Computed values

Ba2LaRuO6 in R-3, Y substituting for La, 1 in 4 by HISS (remark: not the ground state) => calculated largest energy gap near the Fermi level 3.117 eV, calculated energy gap between occupied and unoccupied states 3.117 eV, total magnetic moment per cell 12 μ_B, highest spin moment of any atom 2.016 μ_B
Sr2TlSbO6 in R-3, no. 148, neutral oxygen-site vacancy (V_{O}), 30-site supercell by r2SCAN meta-GGA => calculated largest energy gap near the Fermi level 0.668 eV, calculated energy gap between occupied and unoccupied states 0.668 eV
In2Ga3As3Sb2 in Cm, no. 8, neutral indium-on-gallium antisite (In_{Ga}) (next to 3 As and 1 Sb), 30-site supercell by HSE06 hybrid DFT => calculated largest energy gap near the Fermi level 0.256 eV, calculated energy gap between occupied and unoccupied states 0.256 eV
Bi2Ge3O9 in P6_3/m, no. 176 by AM05 => calculated largest energy gap near the Fermi level 3.297 eV, calculated energy gap between occupied and unoccupied states 3.297 eV
BaCaZnS3 in Cmcm, no. 63, neutral sulfur-site vacancy (V_{S}) (5-fold site), 36-site supercell by rMS-RPBEl => calculated largest energy gap near the Fermi level 1.506 eV, calculated energy gap between occupied and unoccupied states 1.506 eV
NiTi2O5 in Cmcm, no. 63, neutral oxygen-site vacancy (V_{O}) (next to 1 Ni and 2 Ti), 48-site supercell by HSE06 hybrid DFT (remark: doubtful) => calculated largest energy gap near the Fermi level 1.077 eV, calculated energy gap between occupied and unoccupied states 0.486 eV, total magnetic moment per cell 10 μ_B, highest spin moment of any atom 1.717 μ_B
GaNbO4 in I-4, no. 82, gallium-site magnesium (Mg_{Ga}), on 1 of 4 sublattice sites by HSE06 hybrid DFT => calculated largest energy gap near the Fermi level 5.931 eV, calculated energy gap between occupied and unoccupied states 0.234 eV, total magnetic moment per cell 1 μ_B, highest spin moment of any atom 0.170 μ_B
Be2Zn4SSe5 in P3m1, neutral S-on-Se antisite (site 5 of 5), 48-atom cell by RS-DDH => calculated largest energy gap near the Fermi level 2.992 eV, calculated energy gap between occupied and unoccupied states 2.992 eV
SrCu2O2 in I4_1/amd, no. 141 by HISS => calculated largest energy gap near the Fermi level 3.768 eV, calculated energy gap between occupied and unoccupied states 3.768 eV; vs experimental value: band gap 3.2 eV (p-type)
AgBC4N4 in P-43m, no. 215, silver-site zirconium (Zr_{Ag}), on 1 of 4 sublattice sites by HSE06 hybrid DFT => calculated largest energy gap near the Fermi level 3.647 eV, total magnetic moment per cell 1 μ_B, highest spin moment of any atom 0.529 μ_B
rhombohedral KNbO3 in R3m, Zr substituting for K, 1 in 7 by r2SCAN meta-GGA => calculated largest energy gap near the Fermi level 2.610 eV, calculated energy gap between occupied and unoccupied states 0.000 eV
ordered Sc0.5In0.5N in R3m, no. 160, nitrogen-site antimony (Sb_{N}) (site 1 of 8), on 1 of 24 sublattice sites by HSE12s => calculated largest energy gap near the Fermi level 1.096 eV, calculated energy gap between occupied and unoccupied states 1.096 eV